Task: estimate the DFT (PBEsol) result for a thin (11-20)-oriented layer of LaGa2 (thickness ≈ 8 Å).
Answer: density of states within about 0.2 eV of the Fermi level 0.833 states/eV per atom

Task: estimate the DFT (PBE) result for the (110) facet of orthorhombic TiNbGe4 (space group F222) (film 6.6 angstroms in thickness).
Answer: density of states within about 0.2 eV of the Fermi level 0.527 states/eV per atom

Task: estimate the DFT (PBE) result for WMoN (space group P2/m).
Answer: density of states within about 0.2 eV of the Fermi level 0.564 states/eV per atom

Q: What does DFT (PBEsol) give for the (11-20) facet of NiAs-type chromium antimonide (film 3.9 angstroms in thickness)?
A: The density of states within about 0.2 eV of the Fermi level is 0.465 states/eV per atom and the largest spin moment on one atom is 3.133 μB.

Task: estimate the DFT (PBE) result for the (100) surface of Hf2GaSi (space group Pmn21) (3.7 Å film).
Answer: density of states within about 0.2 eV of the Fermi level 1.105 states/eV per atom

Q: What does DFT (PBEsol) give for the (010) facet of monoclinic Cu2Al3 (space group C2/m) (film 17.5 angstroms in thickness)?
A: The density of states within about 0.2 eV of the Fermi level is 0.341 states/eV per atom.

Task: estimate the LDA (VWN) result for the (001) surface of rock-salt TiN (space group Fm-3m) (6.4 Å film).
Answer: density of states within about 0.2 eV of the Fermi level 0.411 states/eV per atom

Task: estimate the DFT (PBEsol) result for the (001) facet of orthorhombic platinum silicide (film 15.0 angstroms in thickness).
Answer: density of states within about 0.2 eV of the Fermi level 0.363 states/eV per atom

Task: estimate the r²SCAN+D3(BJ) result for the (311) facet of fcc aluminum (film 10.9 angstroms in thickness).
Answer: density of states within about 0.2 eV of the Fermi level 0.414 states/eV per atom

Task: estimate the PBE+D3 result for the (100) facet of orthorhombic Ge3Si2C (space group Imm2) (film 5.4 angstroms in thickness) (remark: doubtful).
Answer: density of states within about 0.2 eV of the Fermi level 0.304 states/eV per atom

Q: What does PBEsol+U give for the (11-20) facet of rhombohedral Ti2CO (space group R-3m) (film 9.0 angstroms in thickness)?
A: The density of states within about 0.2 eV of the Fermi level is 0.345 states/eV per atom.

Task: estimate the PBE+D3(BJ) result for monoclinic YNbSe4 (space group P2/m).
Answer: density of states within about 0.2 eV of the Fermi level 0.185 states/eV per atom

Task: estimate the PBE+D2 result for the (10-10) facet of trigonal MoCrC2 (space group P-3m1) (film 7.3 angstroms in thickness) (remark: doubtful).
Answer: density of states within about 0.2 eV of the Fermi level 0.523 states/eV per atom

Task: estimate the DFT (r2SCAN) result for a thin (010)-oriented layer of TiRuO4 (~13 Å thick ({110} of the parent tetragonal lattice)).
Answer: density of states within about 0.2 eV of the Fermi level 0.336 states/eV per atom, spin polarisation near the Fermi level -76.01 % and largest spin moment on one atom 1.111 μB

Task: estimate the DFT (PBEsol) result for the (100) surface of PtCu3 (space group P2/m) (4.2 Å film).
Answer: density of states within about 0.2 eV of the Fermi level 0.671 states/eV per atom

Task: estimate the WC result for the (100) facet of C54 titanium disilicide (space group Fddd) (film 4.8 angstroms in thickness).
Answer: density of states within about 0.2 eV of the Fermi level 0.620 states/eV per atom

Q: What does PBE+D3(BJ) give for a nanosheet of trigonal HgSnSe3 (space group P3m1) (N = 3 layers)?
A: The density of states within about 0.2 eV of the Fermi level is 0.463 states/eV per atom.

Task: estimate the DFT (PBE) result for α-diplatinum silicide.
Answer: density of states within about 0.2 eV of the Fermi level 0.247 states/eV per atom and mean Fermi velocity 10.56 10⁵ m/s

Task: estimate the DFT (r2SCAN) result for tetragonal La4BiSb (space group I4mm).
Answer: density of states within about 0.2 eV of the Fermi level 1.220 states/eV per atom

Task: estimate the DFT (PBE) result for the (100) facet of tetragonal ZrVSi (space group P4/nmm) (film 11.1 angstroms in thickness).
Answer: density of states within about 0.2 eV of the Fermi level 0.752 states/eV per atom

Q: What does DFT (PBE) give for the (110) facet of tetragonal ordered K0.5Na0.5Au (space group P4/mmm) (film 10.7 angstroms in thickness)?
A: The density of states within about 0.2 eV of the Fermi level is 0.228 states/eV per atom.

Q: What does DFT (PBEsol) give for the (110) surface of β-Sn (space group I41/amd) (8.2 Å film) (remark: doubtful)?
A: The density of states within about 0.2 eV of the Fermi level is 0.663 states/eV per atom.

Q: What does DFT (r2SCAN) give for monoclinic ordered W0.5Mo0.5InAs (space group C2/m)?
A: The density of states within about 0.2 eV of the Fermi level is 0.633 states/eV per atom.

Q: What does DFT (r2SCAN) give for the (11-20) facet of hexagonal ordered Ta0.5Nb0.5C (space group P-6m2) (film 3.7 angstroms in thickness)?
A: The density of states within about 0.2 eV of the Fermi level is 0.260 states/eV per atom.

Q: What does DFT (PBEsol) give for Tl2VCS (space group P-6m2)?
A: The density of states within about 0.2 eV of the Fermi level is 0.587 states/eV per atom, the spin polarisation near the Fermi level is 62.66 % and the largest spin moment on one atom is 0.695 μB.

Q: What does r²SCAN+SOC give for the (110) facet of tetragonal ordered Hf0.5Zr0.5C (space group P4/mmm) (film 4.7 angstroms in thickness) (remark: doubtful)?
A: The density of states within about 0.2 eV of the Fermi level is 0.065 states/eV per atom.

Task: estimate the DFT (PBEsol) result for the (111) facet of cubic Cu3Ni (space group Pm-3m) (film 6.1 angstroms in thickness) (remark: doubtful).
Answer: density of states within about 0.2 eV of the Fermi level 0.481 states/eV per atom

Task: estimate the DFT (PBE) result for the (100) facet of tetragonal RuNi2Si6 (space group I4/mmm) (film 7.8 angstroms in thickness).
Answer: density of states within about 0.2 eV of the Fermi level 0.434 states/eV per atom

Task: estimate the DFT (PBE) result for the (110) facet of CsCl-type iron monoaluminide (film 10.1 angstroms in thickness).
Answer: density of states within about 0.2 eV of the Fermi level 0.982 states/eV per atom, spin polarisation near the Fermi level -54.09 % and largest spin moment on one atom 1.903 μB

Q: What does DFT-LDA give for a thin (111)-oriented layer of tantalum (~10 Å thick, outermost Ta replaced by Nb)?
A: The density of states within about 0.2 eV of the Fermi level is 1.219 states/eV per atom.

Q: What does DFT (PBEsol) give for a thin (001)-oriented layer of Ba2CuO3 (about 13 Å thick, orientation given in the ordered crystal's axes, with lead in place of the outermost barium) (remark: doubtful)?
A: The density of states within about 0.2 eV of the Fermi level is 0.106 states/eV per atom.

Task: estimate the DFT (PBE) result for the (100) facet of orthorhombic ordered Hf0.5Zr0.5Si2 (space group Pmma) (film 3.7 angstroms in thickness).
Answer: density of states within about 0.2 eV of the Fermi level 0.595 states/eV per atom